La$_{2}$Ir in P-3m1, trigonal by r²SCAN+rVV10 → interband contribution to ε$_{2}$ at 0.5 eV 30, interband contribution to ε$_{2}$ at 0.75 eV 29, interband contribution to ε$_{2}$ at 1 eV 32, interband contribution to ε$_{2}$ at 1.25 eV 32, interband contribution to ε$_{2}$ at 1.5 eV 22, interband contribution to ε$_{2}$ at 2 eV 8.9
K$_{3}$LiZn$_{2}$F$_{9}$ in P-3m1, trigonal by r²SCAN → interband contribution to ε$_{2}$ at 3 eV 0.05, interband contribution to ε$_{2}$ at 5 eV 0.00
Zr$_{6}$AuGa in Pm-3, cubic by r²SCAN → interband contribution to ε$_{2}$ at 0.5 eV 73, interband contribution to ε$_{2}$ at 0.75 eV 80, interband contribution to ε$_{2}$ at 1 eV 57, interband contribution to ε$_{2}$ at 1.25 eV 48, interband contribution to ε$_{2}$ at 1.5 eV 42, interband contribution to ε$_{2}$ at 2 eV 25
YAgGa$_{2}$ in Pnma, orthorhombic by r²SCAN → interband contribution to ε$_{2}$ at 0.5 eV 31, interband contribution to ε$_{2}$ at 0.75 eV 35, interband contribution to ε$_{2}$ at 1 eV 33, interband contribution to ε$_{2}$ at 1.25 eV 32, interband contribution to ε$_{2}$ at 1.5 eV 32, interband contribution to ε$_{2}$ at 2 eV 33
Ta4NiP in P4/mcc by r²SCAN → interband contribution to ε$_{2}$ at 3 eV 20, interband contribution to ε$_{2}$ at 5 eV 12
LaY$_{3}$Cu$_{2}$ in P4/mmm, tetragonal by r²SCAN → interband contribution to ε$_{2}$ at 0.5 eV 59, interband contribution to ε$_{2}$ at 0.75 eV 42, interband contribution to ε$_{2}$ at 1 eV 44, interband contribution to ε$_{2}$ at 1.25 eV 30, interband contribution to ε$_{2}$ at 1.5 eV 22, interband contribution to ε$_{2}$ at 2 eV 13
Y$_{4}$Ni$_{3}$Ga in Pmm2, orthorhombic by r²SCAN → interband contribution to ε$_{2}$ at 3 eV 9.8, interband contribution to ε$_{2}$ at 5 eV 5.2
Pd$_{4}$Zn$_{2}$GaSn in P4/mmm, tetragonal by r²SCAN → interband contribution to ε$_{2}$ at 0.5 eV 33, interband contribution to ε$_{2}$ at 0.75 eV 12, interband contribution to ε$_{2}$ at 1 eV 5.4, interband contribution to ε$_{2}$ at 1.25 eV 5.4, interband contribution to ε$_{2}$ at 1.5 eV 5.0, interband contribution to ε$_{2}$ at 2 eV 4.0
Nd$_{2}$Bi in I4/mmm, tetragonal by r²SCAN+rVV10 → interband contribution to ε$_{2}$ at 3 eV 11, interband contribution to ε$_{2}$ at 5 eV 11
ScV$_{2}$ in I4/mmm, tetragonal by r²SCAN → interband contribution to ε$_{2}$ at 0.5 eV 33, interband contribution to ε$_{2}$ at 0.75 eV 24, interband contribution to ε$_{2}$ at 1 eV 25, interband contribution to ε$_{2}$ at 1.25 eV 20, interband contribution to ε$_{2}$ at 1.5 eV 19, interband contribution to ε$_{2}$ at 2 eV 25
Ba$_{2}$Ga$_{3}$Al in Cm, monoclinic by r²SCAN → interband contribution to ε$_{2}$ at 3 eV 20, interband contribution to ε$_{2}$ at 5 eV 4.2
MnPtAl in P6$_{3}$/mmc, hexagonal by r²SCAN → interband contribution to ε$_{2}$ at 0.5 eV 44, interband contribution to ε$_{2}$ at 0.75 eV 28, interband contribution to ε$_{2}$ at 1 eV 15, interband contribution to ε$_{2}$ at 1.25 eV 15, interband contribution to ε$_{2}$ at 1.5 eV 13, interband contribution to ε$_{2}$ at 2 eV 17
Ca$_{2}$PdZn$_{2}$ in C2/c, monoclinic by r²SCAN → interband contribution to ε$_{2}$ at 0.5 eV 125, interband contribution to ε$_{2}$ at 0.75 eV 62, interband contribution to ε$_{2}$ at 1 eV 39, interband contribution to ε$_{2}$ at 1.25 eV 26, interband contribution to ε$_{2}$ at 1.5 eV 17, interband contribution to ε$_{2}$ at 2 eV 8.6
Ti$_{5}$Ga$_{4}$ in P6$_{3}$/mcm, hexagonal by r²SCAN → interband contribution to ε$_{2}$ at 0.5 eV 66, interband contribution to ε$_{2}$ at 0.75 eV 38, interband contribution to ε$_{2}$ at 1 eV 32, interband contribution to ε$_{2}$ at 1.25 eV 30, interband contribution to ε$_{2}$ at 1.5 eV 24, interband contribution to ε$_{2}$ at 2 eV 17
Ta$_{3}$Nb$_{2}$Pt in P4/mmm, tetragonal by r²SCAN → interband contribution to ε$_{2}$ at 0.5 eV 106, interband contribution to ε$_{2}$ at 0.75 eV 73, interband contribution to ε$_{2}$ at 1 eV 58, interband contribution to ε$_{2}$ at 1.25 eV 41, interband contribution to ε$_{2}$ at 1.5 eV 28, interband contribution to ε$_{2}$ at 2 eV 23
DyNi2Si2 in I4/mmm by r²SCAN → interband contribution to ε$_{2}$ at 3 eV 9.8, interband contribution to ε$_{2}$ at 5 eV 7.9
V$_{3}$Si$_{2}$ in P4/mbm, tetragonal by r²SCAN → interband contribution to ε$_{2}$ at 3 eV 14, interband contribution to ε$_{2}$ at 5 eV 9.2
Y$_{2}$IrSb in Amm2, orthorhombic by r²SCAN → interband contribution to ε$_{2}$ at 0.5 eV 29, interband contribution to ε$_{2}$ at 0.75 eV 32, interband contribution to ε$_{2}$ at 1 eV 31, interband contribution to ε$_{2}$ at 1.25 eV 22, interband contribution to ε$_{2}$ at 1.5 eV 15, interband contribution to ε$_{2}$ at 2 eV 17
B2 SmZn by r²SCAN → interband contribution to ε$_{2}$ at 0.5 eV 25, interband contribution to ε$_{2}$ at 0.75 eV 20, interband contribution to ε$_{2}$ at 1 eV 20, interband contribution to ε$_{2}$ at 1.25 eV 28, interband contribution to ε$_{2}$ at 1.5 eV 29, interband contribution to ε$_{2}$ at 2 eV 20
In$_{9}$Ga$_{2}$Sn in P4/mmm, tetragonal by r²SCAN → interband contribution to ε$_{2}$ at 0.5 eV 171, interband contribution to ε$_{2}$ at 0.75 eV 69, interband contribution to ε$_{2}$ at 1 eV 38, interband contribution to ε$_{2}$ at 1.25 eV 35, interband contribution to ε$_{2}$ at 1.5 eV 37, interband contribution to ε$_{2}$ at 2 eV 17
PtAu$_{2}$Sn$_{2}$Bi$_{2}$ in C2/m, monoclinic by r²SCAN → interband contribution to ε$_{2}$ at 0.5 eV 102, interband contribution to ε$_{2}$ at 0.75 eV 89, interband contribution to ε$_{2}$ at 1 eV 69, interband contribution to ε$_{2}$ at 1.25 eV 45, interband contribution to ε$_{2}$ at 1.5 eV 33, interband contribution to ε$_{2}$ at 2 eV 20
Y$_{2}$Ag$_{5}$Zn$_{5}$ in Pmmm, orthorhombic by r²SCAN → interband contribution to ε$_{2}$ at 3 eV 7.8, interband contribution to ε$_{2}$ at 5 eV 6.3
Ta$_{5}$NbRu$_{6}$ in Immm, orthorhombic by r²SCAN → interband contribution to ε$_{2}$ at 3 eV 26, interband contribution to ε$_{2}$ at 5 eV 16
Ti$_{5}$NiZn$_{4}$ in P4/mmm, tetragonal by r²SCAN → interband contribution to ε$_{2}$ at 3 eV 15, interband contribution to ε$_{2}$ at 5 eV 7.0